Calculations on CuNi3O7 (space group P-1, #2) with HSE06 yield a calculated E_gap of 0.19 eV.
Calculations on Ca2InO(OH)3 (space group R3m, #160) with HSE06 yield a calculated E_gap of 1.54 eV.
With DD-RSH-CAM with spin-orbit coupling, we obtain for Zn2HfTiN4 (space group Pc) a calculated E_gap of 2.95 eV.
With HSE06, we obtain for Na2ZnSnO4 (space group I-4, #82) a calculated E_gap of 3.20 eV.
With HSE06, we obtain for Ca4(O2)F6 (space group Cmmm, #65) a calculated E_gap of 5.96 eV.
With HSE06, we obtain for ZnGa2SnN4 (space group I-4, #82) a calculated E_gap of 1.98 eV.
Calculations on VO (space group P63/mmc) with r2SCANh yield a calculated E_gap of 3.06 eV.
With G0W0 with spin-orbit coupling, we obtain for NbSI2 (space group C2, #5) a calculated E_gap of 1.39 eV.